First-principles data

Formula	Space group	Method	Remark	Energy relative to the P3221 structure [meV/atom]
stishovite (silica)	P4_2/mnm, #136	revPBE	doubtful: it includes the strain energy of another functional's geometry	117.3
gray selenium	-	PET-MAD-S 1.6 (machine-learned potential)	doubtful: it includes the strain energy of another functional's geometry	-0.28
β-quartz germania	-	PBE	-	102.4